First-principles data

ordered Hf0.5Zr0.5O2 (Pc), complex formed by aluminum replacing hafnium and gallium replacing hafnium, polar orthorhombic phase, Hf and Zr in alternate (001) planes, charge -1, spin 1/2, about C1 symmetry, nucleus: Al with 6 O at 1.85 to 2.04 Å, part of the defect, 1.85 Å from the atom with the most spin
functional: hybrid DFT (HSE06)
remark: this charge is never the stable one
e²qQ/h of ²⁷Al: -6.14 MHz
EFG asymmetry parameter η: 0.50
atomic spin population (Voronoi partitioning): -0.009 electrons
s contribution to the site's PAW-sphere spin magnetisation: -0.004 electrons
local p-channel spin population (PAW-sphere projection): -0.005 electrons
integrated d spin density inside the atomic PAW sphere: -0.001 electrons

α-cristobalite SiO2(101) with 4.9 single silanols per nm², reaction O-Y(C5H5)2* + O3 → O-Y(C5H5)(C5H5O3)* (oxidant's insertion; following O-H* + YCp3 → O-Y(C5H5)2* + CpH; the grafted Y is bonded to one O and one OH of the surface), 1.63 nm² cell
functional: r2SCAN+rVV10
TS bond distance C-O, shorter of the two bonds formed in the reaction: 1.77 Å
TS bond distance C-O, longer of the two bonds formed in the reaction: 2.58 Å
lower bound on the imaginary vibrational wavenumber of the transition state: 255 cm-1

MgZnO2 (Pmc2₁) with 6.25% Cl substitution for O (2.6×10²¹ cm⁻³), ordered alloy, periodic array of neutral dopants, site beside 2 Mg and 2 Zn, at the undoped r2SCAN lattice, site symmetry m, no spin-orbit coupling
functional: DFT (r2SCAN)
remark: the same calculation in HSE06 missed its lab check; another form is close in energy, and other methods may prefer it
Drude optical mass parallel to a for the undoped host bands rigidly filled with the same number of conduction electrons: 0.591 mₑ
b-axis optical mass m*_opt (undoped host, rigid bands, same electron concentration): 0.612 mₑ
optical effective mass along the c axis (undoped host, rigid bands, same electron concentration): 0.599 mₑ

monoclinic HfO2 (P2_1/c), complex formed by sulfur replacing oxygen and tin replacing hafnium, charge -2, on the O site with 3 Hf at 2.04 to 2.14 Å
functional: DFT (r2SCAN)
remark: such values missed their lab check, which had only other elements; the frozen core may make Hf's shifts 10 to 20% too large
ΔE_B(Hf 4f) w.r.t. perfect bulk (initial-state approx., 1 atom, 2.7 Å from defect center): -0.48 eV
ΔE_B(Hf 4f) w.r.t. perfect bulk (initial-state approx., 1 atom, 2.8 Å from defect center): -0.51 eV
ΔE_B(Hf 4f) w.r.t. perfect bulk (initial-state approx., 1 atom, 4.1 Å from defect center): -0.32 eV